Calculated properties

Within DFT (r2SCAN), Ga2SeTe2 in Imm2 (+2% biaxial strain in the (001) plane) is found to have an E(ε) − E(0) of 4.764 meV atom⁻¹ and a ⟨σ∥⟩ (tension positive) of 1.216 GPa.

BaAg2Zn in #166 was studied in rev-vdW-DF2, where its D(E) averaged from about 0.2 eV below to about 0.2 eV above EF equals 0.497 states/eV per atom and its ⟨vF⟩ equals 6.089 10⁵ m/s.

Within DFT (r2SCAN), Pb3S2Se in #15 (-2.4% biaxial strain in the (001) plane) is found to have an E(ε) − E(0) of 8.252 meV atom⁻¹ and a ⟨σ∥⟩ (tension positive) of -2.037 GPa.

Within DFT (r2SCAN), CoRh2Ni3Zn6 in Immm is found to have an average distance d_avg from Co to the 8 nearest atoms of 2.462 angstrom.

Within PET-OMAD-S (machine-learned potential), ZrNb3CN3 in Amm2 (remark: without LO-TO splitting) is found to have a highest-frequency Γ mode without LO–TO splitting of 706 cm^-1.

vanadium phosphide in #62 was studied in DFT (r2SCAN), where its D(E) averaged from about 0.2 eV below to about 0.2 eV above EF equals 0.444 states/eV per atom.

SrCa3Mg6Ga2 in #160 was studied in MS-PBEl, where its formation energy per atom equals -0.18 eV/atom.

Within hybrid DFT (HSE06), TiNi2 in #227 (-1.6% uniaxial strain along [001]) (remark: without LO-TO splitting) is found to have a highest-frequency Γ mode without LO–TO splitting of 423 cm^-1.

Within DFT (PBEsol), Ba2Sc2O5 in #123 (on the lattice of Ba2In2O5) is found to have a theoretical direct gap Eg,dir of 1.572 eV.

Within DFT (r2SCAN), MgTaCo2 in #123 is found to have a lowest zone-centre optic mode frequency (negative when imaginary) of 152.5 cm^-1.

TaNbCuAl3 in #160 was studied in PET-OMAD-S (machine-learned potential) (remark: without LO-TO splitting), where its highest-frequency Γ mode without LO–TO splitting equals 529 cm^-1.

Within WC, Zr6AgGa in #200 (remark: doubtful: it includes the strain energy of another functional's geometry) is found to have a formation energy per atom of -0.22 eV/atom.

Ag4SnSb in P4/mmm (+0.5% biaxial strain in the (110) plane) was studied in hybrid DFT (HSE06), where its theoretical bandgap energy equals 0.00 eV.

Within vdW-DF2, Ba4PbTe5 in #139 is found to have a direction-averaged hole mass mh (harmonic mean) of 0.478 m_e.

Within DFT (r2SCAN), SrCa3Au4As4 in #12 is found to have an average distance d_avg from Sr to the 12 nearest atoms of 3.306 angstrom and an average distance d_avg from Ca to the 12 nearest atoms of 3.251 angstrom.

Within DFT (LDA), L12 VPd3 is found to have a D(E) averaged from about 0.4 eV below to about 0.4 eV above EF of 1.061 states/eV per atom, a spin polarisation near the Fermi level of 72.04 % and a largest local spin magnetic moment μ_spin of 1.208 Bohr magnetons.